1. non-crystalline InGaZnO$_{4}$ formed by cooling at 3 kelvin per picosecond, Zn atom (bonded to 4 O and 1 H; to 4 O without the defect; 2.12 Å from the defect) at interstitial H (charge -1; as H on metal; nearest metals In at 1.8 Å, Zn at 1.9 Å, Zn at 2.1 Å, Zn at 2.3 Å and In at 3.2 Å): HSE06 on r2SCAN geometries (remark: such values missed their lab check; a learned potential made the glass; usually not the lowest form at this charge; includes a lasting rearrangement of the glass) ⁶⁷Zn quadrupolar coupling constant C_Q 21.2 MHz
2. monoclinic HfO2 (space group P21/c), C on O's site next to Y on Hf's site, charge +3, at a 3-fold site of O, C1 symmetry: HSE06 at r2SCAN's lattice average C–O bond length over 2 bonds to the defect C 1.279 Å
3. cyclo[CH$_{2}$CHCHCHCHCH] on Si-terminated tetragonal MoSi$_{2}$(112): rev-vdW-DF2 (remark: this method missed its lab check) formation energy (reference species: CH$_{4}$(g), H$_{2}$(g)) 5.17 eV
4. R-type (parallel) bilayer GaS with the stacking sequence AbbA BccB, sites lettered from the bottom, anions in capitals, doped by two symmetric gates, carriers at 300 K, atoms held fixed, steps are vacuum above minus below, each extrapolated to the plane midway between the outermost atoms: LDA (remark: the same calculation in r2SCAN+rVV10 missed its lab check) electrostatic potential jump at a sheet electron density of 3×10¹³ cm⁻² -6.0 mV
5. unsupported (001) nanosheet comprising 6 cationic layers of orthorhombic Pca21-HfO$_{2}$, polar axis c, 1×2 cell, with 2 × (OH⁻ added on the positive face and H⁺ added on the negative face), doped with 1 Ta for Hf and 1 N for O per 52 Å² cell, dopants in the middle layers: PBEsol on r2SCAN+rVV10 geometries (remark: not checked against measurements; sensitive to the arrangement of H; its sign can depend on which middle layer the dopants took) vacuum-level offset of the doped film minus that of the undoped film (positively polarized surface relative to negatively polarized surface) -0.12 eV
6. hexagonal tantalum disilicide, (10-10) top surface, current along [-12-10], single crystal with fully diffuse surfaces: r2SCAN + a Boltzmann size-effect model (remark: not checked against measurements; its bulk resistivity comes from a calculation that missed its lab check) ρ(295 K) of a square wire, w = h = 5 nm 64.7 μΩ-cm, ρ(295 K) of a square wire, w = h = 10 nm 51.5 μΩ-cm, ρ(295 K) of a square wire, w = h = 20 nm 44.4 μΩ-cm
7. elementary step Ni(CO)$_{4}$* → Ni(CO)$_{3}$* + CO* over (Ni,Si)-terminated NiSi(010) indexed with b < a < c: rev-vdW-DF2 (remark: it probably has a faster way to split) breaking Ni-C bond distance at the TS 2.12 Å, magnitude of the imaginary vibrational wavenumber at the saddle point, slab kept rigid 37 cm^-1, Q$_{ads}$^TS (Bader, net) -1.93 e, ZPE correction to the forward barrier 0.00 eV
8. a-In–Ga–Zn–O with cation ratio In:Ga:Zn = 1:4:1, In atom (neighbours O at 2.03, 2.09, 2.10, 2.19 and 2.28 Å; nearest metal Zn at 3.12 Å; 4.41 Å from the defect) at an O vacancy holding two H (charge +1; as H2; the missing O was bonded to 3 Ga; nearest metals Ga at 1.9 Å, Ga at 2.4 Å, Ga at 2.8 Å, Ga at 3.0 Å and Ga at 3.2 Å): r2SCAN (remark: not checked against measurements; a learned potential made the glass; this method's Ga and In couplings were 30 to 70% too small in two measured radicals; the isotropic part lacks core polarization; this form is never the stable one in HSE06) ¹¹⁵In Fermi contact hyperfine coupling 104 MHz, smallest-magnitude principal value of the ¹¹⁵In hyperfine tensor 101 MHz, principal ¹¹⁵In hyperfine coupling constant of intermediate magnitude 102 MHz, strongest principal hyperfine coupling to the indium-115 nucleus 110 MHz
9. 180° ferroelectric domain wall lying in the (10$\bar{1}$0) plane of wurtzite ZnS, the zigzag inversion boundary IDB*, at +2% biaxial strain across the polar axis: r2SCAN+rVV10 (remark: not checked against measurements; small changes of the gap are unreliable) calculated E$_{g}$ (of a single domain, on the supercell's k-mesh) 2.67 eV, calculated E$_{g}$ (with the walls, on the supercell's k-mesh) 2.65 eV, VBM position relative to the single-domain VBM 0.03 eV, conduction-band edge shift relative to a single domain 0.01 eV
10. clean Mo(110) surface, reaction Ru(EtCp)2 → Ru(EtCp)* + EtCp* (Ru(EtCp)2 = bis(ethylcyclopentadienyl)ruthenium) at a full inhibitor layer of aniline (bound by aniline → C6H6N* + ½ H2; 2.6 per nm²), 1.54 nm² cell, gas at 10 Pa: transition-state theory on optB88-vdW//r2SCAN+rVV10 (remark: not checked against measurements; from a constrained structure, not a true saddle; its electronic state is in doubt; with estimated vibrations) log10 of the first-order rate constant for reaction of the adsorbed species, in s⁻¹, at 250 °C -48.3
11. a-In–Ga–Zn–O with cation ratio In:Ga:Zn = 5:1:3, In atom (bonded to 6 O at 2.11 to 2.34 Å), defect-free, quenched sample 4: LAK on r2SCAN geometries (remark: such values missed their lab check, which had only other elements; a learned potential made the glass) C_Q (e²qQ/h) of ¹¹⁵In -180 MHz
12. bare W(110), reaction Mo(cht)(CO)3 → Mo(cht)(CO)2* + CO* (Mo(cht)(CO)3 = tricarbonyl(cycloheptatriene)molybdenum) at a full inhibitor layer of trimethoxy(propyl)silane (bound by Si(nPr)(OMe)3 → SiC5H13O2* + CH2O* + ½ H2; 2.0 per nm²), 1.48 nm² cell: optB88-vdW//r2SCAN+rVV10 (remark: not checked against measurements; from a constrained structure, not a true saddle; the inhibitors move aside, over an unknown barrier) TS energy relative to separated reactants 0.37 eV, activation barrier from the adsorbed state 1.44 eV, TS energy on the inhibited surface relative to that on the uninhibited surface, each at its best site 5.18 eV
13. gas-phase reaction Se(NEt2)2 → SeH(NEt2) + EtN=CHMe: CCSD(T)//PBE0-D3(BJ) (remark: not checked against measurements) ΔH‡_298K for a single step 194.7 kJ mol⁻¹
14. cubic gallium(III) phosphide, P vacancy ($\mathrm{V_{P}}$), charge +2, spin 1/2, about C3v symmetry, nucleus: P with 4 Ga at 2.35 to 2.36 Å, 5.77 Å from the atom with the most spin, mean of 3 alike: DD-PBE0 on HSE06 geometries (remark: this charge is never the stable one) integrated spin magnetization in the atom's Voronoi volume 0.007 electrons
15. gaseous WF6(PMe3), name: hexafluoro(trimethylphosphine)tungsten: ωB97M-V//ωB97X-D3(BJ) energy of the optimised cation (weakly bound fragments) relative to the cation at the neutral geometry -3.00 eV, negative of the anion's reorganization energy from the neutral geometry (anion fragments into a loose complex) -1.05 eV
16. diamond cubic Si (space group Fd-3m), Te on Si's site, net spin 0 μB at charge +2 and 1 μB at charge +1: HISS (remark: this method missed its lab check) (2+/+) level relative to the valence band maximum 1.01 eV, (2+/+) level's depth below the conduction band minimum 0.41 eV [experiment: Si (Fd-3m): defect level above the valence band = 0.73 eV (for Te, double donor, Te+/Te2+ (A-center), optical threshold, approximate, photo-ESR), defect level below the conduction band = 410.8 meV (for Te, double donor, +/2+, isolated, ground state 1s(A1))]
17. Cl atom adsorbed on bare InP(110), coverage 0.68 per nm²: HSE06-D3//r2SCAN+rVV10 (remark: the same calculation in r2SCAN+rVV10 missed its lab check) energy of adsorption, negative when adsorption is favorable -2.46 eV, adsorption energy E$_{ads}$, with ½ E(Cl$_{2}$) as the adsorbate reference -1.15 eV
18. amorphous Al$_{2}$O$_{3}$ with 7.2 OH/nm², reaction O-H* + SiH2Cl2 → O-SiH2Cl* + HCl, 1.11 nm² cell: optB88-vdW//r2SCAN+rVV10 (remark: not checked against measurements; one patch of a glass that a learned potential made; other bonds change too; the slab has a lower form) reaction energy with the products still adsorbed, referenced to the separated reactants -1.27 eV, overall energy change of reaction from isolated reactants to isolated products -0.77 eV, product desorption energy 0.50 eV
19. amorphous SiO2 with 4.1 OH per nm², carrying the product of O-H* + Mo(C6H6)2 → O-Mo(C6H6)(C6H6·H)*, reaction Mo(C6H6)(C6H6·H)* + H2 → Mo(C6H6·H)(H2)* + C6H6 (with further changes of bonds, with the co-reactant's H-H bond parted), 1.45 nm² cell, gas at 10 Pa: transition-state theory on ωB97M-V//r2SCAN+rVV10 (remark: not checked against measurements; a lower path may exist; from a constrained structure, not a true saddle; one patch of a glass that a learned potential made; the precursor's own reaction is doubtful; the slab has a lower form; with estimated vibrations) log10 of the first-order rate constant for reaction of the adsorbed species, in s⁻¹, at 250 °C -0.5
20. H-covered 4H-SiC(0001) with bilayer steps, apart from the reacting sites, reaction SiH2(g) + CH3* → CH2(SiH3)* (insertion in a surface bond) at a surface C atom at a step's edge, a neighbouring C bears H, 2.62 nm² cell: r2SCAN+rVV10 Si–C distance for the bond formed in the reaction, in the product 1.90 Å, Si–H distance for the bond formed in the reaction, in the product 1.48 Å
21. atomic N adsorbed on Ru(10-11): rev-vdW-DF2 adsorbate net charge from Bader charge analysis -0.94 e, adsorption-induced work function shift Δφ for a surface area of 0.93 nm² per adsorbate 0.04 eV, highest-frequency harmonic mode of the adsorbate 419 cm^-1
22. gas-phase dissociation SnMe3(CH2Ph) → SnMe3 + CH2Ph: r2SCAN-D4//ωB97X-D3(BJ) (remark: not checked against measurements) BDE at 0 K 2.22 eV
23. Al3Sc (space group Pm-3m), Au migration by the vacancy mechanism, on Al's site, paired with a vacancy of Al, rich limits set by the pure elements or spontaneous vacancies, ignoring other compounds: RPBE on r2SCAN geometries (remark: the same calculation in r2SCAN missed its lab check; diffusion in real samples may be far faster) activation energy for diffusion including vacancy formation in the aluminum-rich limit 2.35 eV, activation energy for diffusion including vacancy formation in the scandium-rich limit 1.77 eV
24. wurtzite AlN doped with 8.33% Nd on the cation sites, stress-free, one quasi-random Al44Nd4N48 cell, lowest unconstrained path found for polarization reversal in 48 formula units: PBEsol (remark: not checked against measurements) barrier height for polarization switching 66.3 meV per formula unit
25. gas-phase dissociative electron attachment e⁻ + ZrMeCl3 → ZrMeCl2⁻ + Cl: ωB97M-V//ωB97X-D3(BJ) (remark: not checked against measurements; a ground state's spin is unsure) reaction threshold energy from thermochemistry at 0 K 4.00 eV
26. TaBr$_{5}$* on Al-terminated Al$_{3}$Ta(110): optB88-vdW//rev-vdW-DF2 (remark: the same calculation in rev-vdW-DF2 missed its lab check) E$_{ad}$ (negative = bound) -2.37 eV, formation energy E$_{f}$ with respect to solid tantalum and gaseous HBr and H$_{2}$ -6.65 eV
27. wurtzite Al0.67Sc0.33N with Ge on 18.8% of the cation sites and compensating vacancies on 6.25% of the cation sites, stress-free, one quasi-random Al20Sc16Ge9N48 cell: r2SCAN+rVV10 volume per cation 23.21 Å3, lattice parameter ratio c/a 1.497, average internal parameter u 0.4061
28. reaction GaCl(NH$_{2}$)$_{2}$(g) + e⁻ → Ga(NH$_{2}$)$_{2}$⁺(g) + Cl(g) + 2e⁻: CCSD(T)//ωB97X-D3(BJ) (remark: not checked against measurements) reaction threshold energy from thermochemistry at 0 K 11.24 eV
29. dissociative electron ionisation of an isolated CoH$_{2}$F molecule giving neutral CoHF, H⁺ and 2 outgoing electrons: CCSD(T)//ωB97X-D3(BJ) (remark: not checked against measurements; some of this molecule's thresholds have a large triples correction; a ground state's spin is unsure; a species has a lower, rearranged form) reaction threshold energy from thermochemistry at 0 K 14.54 eV
30. Si dangling-bond center with three Si-O back bonds near the interface of nitrided SiO$_{2}$ on (001)-oriented Si, 5.9 Å into the amorphous SiO2 from interface 1: r2SCAN (remark: one site in one model; shallow levels aren't counted) most stable charge state over the full Si bandgap 0.00 e
31. a-In–Ga–Zn–O with cation ratio In:Ga:Zn = 5:1:6, O atom (neighbours Zn at 2.12 Å (which has 4 O), In at 2.13 Å (5 O), In at 2.16 Å (5 O), Zn at 2.17 Å (5 O); 2.27 Å from the defect) at an O vacancy (charge +2; the missing O was bonded to 1 In and 3 Zn; nearest metals Zn at 2.0 Å, In at 2.3 Å, Zn at 2.4 Å, Zn at 2.5 Å and In at 3.6 Å), 1 eV broadening, energy scale calibrated to ZnO's measured peak: LAK with a full core hole on r2SCAN geometries (remark: not checked against measurements; a learned potential made the glass) maximum cross-section σ$_{max}$ of the 1st of 6 O K-edge absorption peaks 0.85 Mb, peak absorption cross section at the oxygen K edge (2nd peak out of 6) 0.87 Mb, O K-edge absorption cross section at the 3rd of 6 peaks 0.78 Mb, O K-edge XAS peak cross-section (peak 4 of 6) 0.59 Mb, O K-edge XAS peak cross-section (peak 5 of 6) 0.39 Mb, O K-edge XAS peak cross-section (peak 6 of 6) 0.38 Mb
32. non-crystalline Si$_{2}$N$_{2}$O with functional groups at areal densities of 1.7 nm⁻² (NH$_{2}$), 3.4 nm⁻² (OH) and 3.4 nm⁻² (NH), etch step (*NH)2(*O)Si(OH) + HF(g) → (*NH)(*O)SiF(OH) + *NH2 (HF breaking the Si-N back bond, with a neighbouring group of the surface as the proton's relay), at the Si that starts bonded to O at 1.62, O at 1.66, N at 1.70 and N at 1.73 Å, whose 1.70 Å bond breaks, 1.18 nm² cell: RPBE//r2SCAN+rVV10 (remark: r2SCAN+rVV10 missed its lab check on barriers; a higher saddle may lie on the way; its edge-sharing tetrahedra may be unusually reactive; one patch of a glass that a learned potential made; one site of one small amorphous model; the surface is metastable, as it has a lower form) activation energy from the adsorbed state 1.47 eV, barrier height relative to the separated reactants 1.05 eV, energy barrier for the reverse reaction, starting from an intermediate 0.64 eV, effective barrier (largest energy rise from an earlier to a later state along the pathway) 1.47 eV